Zr₅Ge₃ (0001) with a MoSi₂ (110) overlayer
functional: r2SCAN+rVV10
work of separation: 3.70 J/m²
shortest distance across: 2.47 Å
contact potential: 1.11 eV

SrZn₂P₂ (0001) with a Pt (111) overlayer
functional: r2SCAN+rVV10
remark: this method failed a lab check: work of separation
work of separation: 2.21 J/m²

Si (110) with a ZnO (11-20) overlayer, lattice match 4
functional: r2SCAN+rVV10
work of separation: 2.31 J/m²
shortest distance across: 1.68 Å
interface dipole: -0.646 eV

Fm-3m Xe(110) on F-43m GaSb(110)
functional: r2SCAN+rVV10
work of separation: 0.191 J/m²
shortest distance across: 3.73 Å
interface dipole: -0.368 eV

Rh₂S₃ (010) with a Cu (110) overlayer
functional: r2SCAN+rVV10
remark: this method failed a lab check: work of separation
work of separation: 2.38 J/m²

Ag₂BaSnSe₄ (001) with an Ag (110) overlayer, lattice match 2
functional: r2SCAN+rVV10
remark: this method failed a lab check: work of separation
work of separation: 0.997 J/m²

CdTe (110) with a Pd (110) overlayer
functional: r2SCAN+rVV10
remark: this method failed a lab check: work of separation
work of separation: 2.30 J/m²

Ba₂ZnN₂ (001) with an AlAs (110) overlayer
functional: r2SCAN+rVV10
work of separation: 0.546 J/m²
shortest distance across: 3.43 Å
interface dipole: 3.00 eV

film of Pd (001) on A-type sesquioxide-type La₂O₃ (0001)
functional: r2SCAN+rVV10
remark: this method failed a lab check: a work of adhesion's change between two substrates
work of separation: 1.40 J/m²
work of adhesion (at most twice the metal's surface energy): 1.40 J/m²
contact angle: 110 degrees

HfSiO₄ (110) with a GdTaO₄ (010) overlayer
functional: r2SCAN+rVV10
work of separation: 1.26 J/m²
shortest distance across: 2.05 Å
interface dipole: -0.467 eV

Nb₄AlC₃ (0001) with a NbAs (101) overlayer
functional: r2SCAN+rVV10
work of separation: 3.71 J/m²
shortest distance across: 2.47 Å
contact potential: -0.0717 eV

Cu₂ZnGeS₄ (001) with a BiOF (001) overlayer
functional: r2SCAN+rVV10
work of separation: 0.486 J/m²
shortest distance across: 2.23 Å
interface dipole: -0.546 eV

GaSe (0001) (P6₃/mmc) with a CaHBr (001) overlayer
functional: r2SCAN+rVV10
work of separation: 0.184 J/m²
shortest distance across: 3.67 Å
interface dipole: -0.0145 eV

CaH₂ (100) with a MgCN₂ (01-12) overlayer
functional: r2SCAN+rVV10
work of separation: 0.882 J/m²
shortest distance across: 1.92 Å
interface dipole: -0.331 eV

Pm-3m YPd3(100) on I-4 ZnAl2Se4(001)
functional: r2SCAN+rVV10
remark: this method failed a lab check: work of separation
work of separation: 1.42 J/m²

Cmc21 Si2N2O(110) on P21/c Bi2O3(010)
functional: r2SCAN+rVV10
work of separation: 1.57 J/m²
shortest distance across: 1.62 Å
interface dipole: 1.26 eV